DFT results

## Fe2Pd8Sb (space group C2/m, #12)
r2SCAN meta-GGA results
states at Fermi level with spin-orbit coupling: 0.52 per eV per atom